First-principles data

| compound | space group | case | functional | result |
|---|---|---|---|---|
| MnP-type WP | Pnma | (100) surface, 5.7 Å film | DFT (r2SCAN) | electron work function 5.10 eV |
| Al3PAsSb | P3m1, no. 156 | neutral Va_As, 24-atom supercell, referenced to the pure elements | DFT-PBEsol | E_f 3.67 eV |